Task: estimate the r²SCAN result for Au2 Pt1 Sn4 (C2/m, no. 12).
Answer: lightness (L*) 85, redness (a*) -1, b* value -2 and CIELAB chroma 2

Task: estimate the r²SCAN result for Al1 Mo1 Si1 (Fdd2, no. 43).
Answer: lightness (L*) 74, redness (a*) 1, b* value 6 and CIELAB chroma 6

Task: estimate the r2SCAN+rVV10 result for Ba2 La3 Se6 (C2/m, no. 12).
Answer: lightness (L*) 46, redness (a*) 0.00, b* value -11 and CIELAB chroma 11

Task: estimate the r²SCAN result for Au1 O1 Ti1 Zr2 (P4/mmm, no. 123).
Answer: lightness (L*) 79, redness (a*) 2, b* value 0.00 and CIELAB chroma 2

Q: What does r2SCAN+rVV10 give for BaSn2Sb2 (R-3m)?
A: The lightness (L*) is 80, the redness (a*) is -3, the b* value is -2 and the CIELAB chroma is 3.

Task: estimate the r²SCAN result for Ga9 Pt2 Sc3 (Immm, no. 71).
Answer: lightness (L*) 80, redness (a*) 1, b* value 0.00 and CIELAB chroma 1

Q: What does r²SCAN give for Nb1 Ni6 Zn5 (P2/m, no. 10)?
A: The lightness (L*) is 81, the redness (a*) is 0.00, the b* value is 4 and the CIELAB chroma is 4.

Q: What does r²SCAN give for Ba1 Ir2 Ni1 (R3̄m, no. 166)?
A: The lightness (L*) is 79, the redness (a*) is -1, the b* value is 0.00 and the CIELAB chroma is 1.

Task: estimate the r²SCAN result for Ba4 O12 Sc3 U1 (Im3̄m, no. 229).
Answer: lightness (L*) 42, redness (a*) -2, b* value -6 and CIELAB chroma 7

Q: What does r²SCAN give for Co3 Si7 Sr1 (R3̄c, no. 167)?
A: The lightness (L*) is 76, the redness (a*) is 0.00, the b* value is 0.00 and the CIELAB chroma is 0.00.

Q: What does r²SCAN give for Cu2 Ga2 La1 Y2 (R3̄m, no. 166)?
A: The lightness (L*) is 77, the redness (a*) is 2, the b* value is 7 and the CIELAB chroma is 8.

Task: estimate the r²SCAN result for Ge1 P3 Pd4 Sr2 (P4̄m2, no. 115).
Answer: lightness (L*) 81, redness (a*) -6, b* value 25 and CIELAB chroma 26

Task: estimate the r²SCAN result for Ga2 In1 Sn3 (Pn3̄m, no. 224).
Answer: lightness (L*) 90, redness (a*) 2, b* value 3 and CIELAB chroma 3

Q: What does r²SCAN give for Al10 Co2 Sc1 (Cmcm, no. 63)?
A: The lightness (L*) is 82, the redness (a*) is 1, the b* value is 1 and the CIELAB chroma is 1.

Q: What does r²SCAN give for Ag1 Pt1 Y1 (P1̄, no. 2)?
A: The lightness (L*) is 70, the redness (a*) is 3, the b* value is -1 and the CIELAB chroma is 3.

Q: What does r²SCAN give for Ni2 Sc2 Si1 (Immm, no. 71)?
A: The lightness (L*) is 74, the redness (a*) is 5, the b* value is -1 and the CIELAB chroma is 5.

Task: estimate the r²SCAN result for Ti2Pd3Pt (Cmmm).
Answer: lightness (L*) 79, redness (a*) 0.00, b* value 0.00 and CIELAB chroma 0.00

Q: What does r²SCAN give for ScZrInAl (P4mm)?
A: The lightness (L*) is 74, the redness (a*) is 1, the b* value is -1 and the CIELAB chroma is 2.

Q: What does r²SCAN give for Ca1 Ge1 Pt1 Zn2 (Imm2, no. 44)?
A: The lightness (L*) is 80, the redness (a*) is 2, the b* value is 14 and the CIELAB chroma is 14.

Task: estimate the r²SCAN result for CaMgZnGa (F-43m).
Answer: lightness (L*) 91, redness (a*) -4, b* value 9 and CIELAB chroma 10

Q: What does r²SCAN give for Ga4 La2 Pd3 Si1 (P4̄m2, no. 115)?
A: The lightness (L*) is 79, the redness (a*) is 0.00, the b* value is 5 and the CIELAB chroma is 5.

Q: What does r²SCAN give for Ag1 Pd3 Sn4 Sr2 (P4̄m2, no. 115)?
A: The lightness (L*) is 84, the redness (a*) is -2, the b* value is 18 and the CIELAB chroma is 18.

Q: What does r²SCAN give for Mg1 Pt1 Zn1 (P6̄2m, no. 189)?
A: The lightness (L*) is 88, the redness (a*) is -1, the b* value is 12 and the CIELAB chroma is 12.

Task: estimate the r²SCAN result for Au1 Rh4 Y5 (P4/mmm, no. 123).
Answer: lightness (L*) 72, redness (a*) 14, b* value 12 and CIELAB chroma 19

Q: What does r²SCAN give for In2 Mg1 Pt3 (P2/m, no. 10)?
A: The lightness (L*) is 80, the redness (a*) is 2, the b* value is 7 and the CIELAB chroma is 7.

Task: estimate the r²SCAN result for Pd2 Sr3 Zn9 (Immm, no. 71).
Answer: lightness (L*) 87, redness (a*) -3, b* value 11 and CIELAB chroma 11

Q: What does r²SCAN give for Ca2 In1 Zn2 (C2/m, no. 12)?
A: The lightness (L*) is 82, the redness (a*) is 0.00, the b* value is 6 and the CIELAB chroma is 6.

Q: What does r²SCAN give for Ge1 Si1 Zr1 (Cmcm, no. 63)?
A: The lightness (L*) is 80, the redness (a*) is 0.00, the b* value is 2 and the CIELAB chroma is 2.

Task: estimate the r2SCAN+rVV10 result for La3PI3 (I4132).
Answer: lightness (L*) 44, redness (a*) 3, b* value -7 and CIELAB chroma 7

Task: estimate the r²SCAN result for Au6 Cu5 Pd1 (Cmmm, no. 65).
Answer: lightness (L*) 83, redness (a*) 0.00, b* value 9 and CIELAB chroma 9

Q: What does r²SCAN give for Al7 La3 Ni4 (C2/m, no. 12)?
A: The lightness (L*) is 80, the redness (a*) is 2, the b* value is 3 and the CIELAB chroma is 4.

Q: What does r²SCAN give for Ga1 Pd3 Pt1 (Pnma, no. 62)?
A: The lightness (L*) is 83, the redness (a*) is 0.00, the b* value is 5 and the CIELAB chroma is 5.